First-principles data

rev-vdW-DF2//r2SCAN+rVV10 run on unpassivated Ru(0001) surface, reaction Ru(EtCp)2 → C14H17Ru* + H* (dissociative adsorption), 1.01 nm² simulation cell (remark: not checked against measurements) finished: adsorption energy before reaction (negative if bound) = -1.39 eV, reaction energy (from the separated reactants to the product) = -1.22 eV, reaction energy (from the separated reactants to the product, at the best site found) = -1.30 eV
HSE06 on r2SCAN+rVV10 geometries run on Pbcn HfO2 (001) slab in vacuum (8 cation layers), Miller indices referred to a 4.9 × 5.7 × 5.2 Å cell, clean surface (remark: not checked against measurements) finished: surface energy (mean of both faces) = 1.65 J/m2, energy relative to the bulk monoclinic (P21/c) phase = 424.9 meV per cation, energy of the crystal that it was cut from relative to the bulk monoclinic (P21/c) phase = 65.5 meV per cation, magnitude of the difference between its faces' vacuum levels = 0.00 eV